Q: What does r2SCAN+rVV10 give for the reaction Ge2H6(g) + Cl* → GeH3* + GeH3Cl(g) (exchange with a surface group; the two bonds swap partners) at a surface Si atom that is rebonded to a step on stepped Si(001)-2x1:Cl surface, SB steps, rebonded edge structure (4.73 nm² cell)?
A: The ΔZPE‡ (transition state minus adsorbed state) is -0.04 eV, the zero-point energy correction to the transition-state energy relative to the separated reactants is -0.01 eV and the zero-point correction to E_ads before reaction is 0.02 eV.

Task: estimate the r2SCAN+rVV10 result for the etch step (*O)3SiF + NH3(g) → (*O)2SiF(NH2) + *OH (NH3 breaking the Si-O back bond) on SiO2(101) surface in the α-cristobalite phase with a silanol number of 4.9 OH/nm² (single silanols) (1.63 nm² cell).
Answer: ΔZPE‡ (relative to the adsorbed state) -0.04 eV, ZPE correction to the transition-state energy relative to the separated reactants 0.06 eV, ΔZPE for reactant adsorption 0.1 eV and zero-point vibrational energy (ZPVE) contribution to the reaction energy from isolated reactants to product 0.07 eV